La3LuTe2SeS (space group Pm, No. 6) | HSE06 (remark: doubtful: it includes the strain energy of another functional's geometry) | formation energy -1.92 eV per atom
Rh6Cu3AlIn2 (space group C2/m) | r2SCAN | formation energy -0.30 eV per atom
Ni5AgCu4Al2 (space group Cm, No. 8) | PBEsol | formation energy -0.20 eV per atom
Fe3CoPtNi7 (space group Pmmm, No. 47) | PBEsol | formation energy -0.09 eV per atom
Cd3HgZn3S7 (space group R3m, No. 160) | LDA | formation energy -0.66 eV per atom
Nb4WMo3 (space group I4/mmm, No. 139), I4/mmm configuration, 42% heteroatomic pairs | PET-MAD-S 1.6 (machine-learned potential) | formation energy -0.07 eV per atom
AgFeSnSe4 (space group Imma) | PET-OMat-S (machine-learned potential) | formation energy -0.26 eV per atom
CaGaAlSe3Te (space group P1, No. 1) | PBEsol | formation energy -0.93 eV per atom
UPt5Al2 (space group I4/mmm, No. 139) | MACE-MPA-0 (machine-learned potential) | formation energy -0.86 eV per atom
Au5Ag4Bi (space group P3m1) | MS-PBEl (remark: doubtful: it includes the strain energy of another functional's geometry) | formation energy 0.12 eV per atom
Zn2Cd2SeTe3 (space group Amm2, No. 38) | BLYP (remark: doubtful: it includes the strain energy of another functional's geometry) | formation energy -0.54 eV per atom
C10H6F6N2O2 (space group P-1, No. 2) | HSE06+D3(BJ) (remark: doubtful: it includes the strain energy of another functional's geometry) | formation energy -0.72 eV per atom
AgSnSb (space group F-43m, No. 216) | RPA@r²SCAN | formation energy 0.13 eV per atom
WRu3FeSi5 (space group P4mm, No. 99) | HSE06 | formation energy -0.40 eV per atom
MgSn4Te5 (space group I4/m, No. 87) | LAK | formation energy -0.27 eV per atom
Cr2TiW2N5 (space group P3m1), P3m1 order with 5% unlike pairs | PET-OMat-S (machine-learned potential) | formation energy -0.68 eV per atom
CdSc2Ni (space group P4/mmm, No. 123) | PBEsol | formation energy -0.41 eV per atom
MgCo2Zn3Si2 (space group P3m1, No. 156) | PBEsol | formation energy -0.29 eV per atom
RuCu2 (space group Cmcm) | r2SCAN | formation energy 0.27 eV per atom
MnCu4ZnInGa (space group P4/mmm, No. 123) | r2SCAN (remark: doubtful: it includes the strain energy of another functional's geometry) | formation energy -0.05 eV per atom
NiSe2 (space group Pa-3) | HSE06 (remark: doubtful: it includes the strain energy of another functional's geometry) | formation energy -0.20 eV per atom [measured: formation enthalpy = -26 kcal/mol (298 K)]
GeSn4S2Te3 (space group I4/mmm, No. 139) | r²SCAN+SOC (remark: doubtful: it includes the strain energy of another functional's geometry) | formation energy -0.18 eV per atom
Pb3Sn3Se4Te2 (space group C2/m, No. 12) | LAK (remark: doubtful: it includes the strain energy of another functional's geometry) | formation energy -0.39 eV per atom
In6Al2O (space group Fm-3m, No. 225) | LDA | formation energy -0.08 eV per atom